LaNiSnSi (No. 63) / MACE-MPA-0 (machine-learned potential) / bulk modulus B 80 GPa
BeZn2Te2Se (No. 8) / PBEsol / bulk modulus B 57 GPa
TaMnNi3Rh3 (No. 38) / MACE-MPA-0 (machine-learned potential) / bulk modulus B 218 GPa
SrCaZn2Sn2 (No. 156) / PET-OMAD-S (machine-learned potential) / bulk modulus B 45 GPa
Mg7InSn2 (No. 139) / PET-OMat-S (machine-learned potential) / bulk modulus B 40 GPa
ZrPt7Si2 (No. 139) / MACE-MPA-0 (machine-learned potential) / bulk modulus B 215 GPa
Zr3TiMo2N6 (No. 12) / MACE-MPA-0 (machine-learned potential) / bulk modulus B 268 GPa
Pt2AuZn6 (No. 12) / PBEsol / bulk modulus B 149 GPa
Cd8S5SeTe2 (No. 25) / SevenNet-0 (machine-learned potential) / bulk modulus B 44 GPa
TaRu3Co2Al4 (Amm2) / r²SCAN / bulk modulus B 214 GPa
ordered Y2Si1.5Ge1.5 (No. 8) / PET-OMAD-S (machine-learned potential) / bulk modulus B 81 GPa
ordered InP0.5As0.5 (No. 123) / PBEsol / bulk modulus B 78 GPa
Y5RuAg4 (No. 123) / MACE-MPA-0 (machine-learned potential) / bulk modulus B 69 GPa
Fe4CoNi11 (No. 123) / PET-OMat-S (machine-learned potential) / bulk modulus B 162 GPa
Sc4Cu3Ag3 (No. 38) / r²SCAN / bulk modulus B 98 GPa
Ba8SrCa3N4Bi4 (No. 139) / SevenNet-0 (machine-learned potential) / bulk modulus B 41 GPa
TiCu8 (No. 139) / PET-OMAD-S (machine-learned potential) / bulk modulus B 152 GPa
Y9Zn2Ga (No. 65) / PET-MAD-S 1.6 (machine-learned potential) / bulk modulus B 47 GPa
AuCoS2 (R-3m) / PBEsol / bulk modulus B 120 GPa
KGeTe3 (No. 2) / PET-OMat-S (machine-learned potential) / bulk modulus B 11 GPa
MgGaAlSe2TeS (No. 1) / HSE06 / bulk modulus B 49 GPa
Sc5SiS5 (C2/m) / MACE-MPA-0 (machine-learned potential) / bulk modulus B 72 GPa
CaYAuAg (No. 216) / PET-OMat-S (machine-learned potential) / bulk modulus B 58 GPa
Pt3Ir2Co (No. 65) / MACE-MPA-0 (machine-learned potential) / bulk modulus B 291 GPa
Mn4GaGe (No. 63) / SevenNet-l3i5 (machine-learned potential) / bulk modulus B 71 GPa
Cr2CoGaO6 (No. 146) / PET-OMat-S+D3(BJ) (machine-learned potential) / bulk modulus B 207 GPa
TaAg4 (No. 87) / SevenNet-0 (machine-learned potential) / bulk modulus B 111 GPa
BaRhBiO6 (P312) / PBEsol / bulk modulus B 82 GPa
RuBiPb (Fdd2) / PET-MAD-S 1.6 (machine-learned potential) / bulk modulus B 81 GPa
ordered Zr2Al0.5In0.5 (No. 38) / MACE-MPA-0 (machine-learned potential) / bulk modulus B 103 GPa
RhAl3S6 (R-3) / SevenNet-l3i5+D3(BJ) (machine-learned potential) / bulk modulus B 88 GPa
SrIn2O4 (No. 227) / r²SCAN / bulk modulus B 129 GPa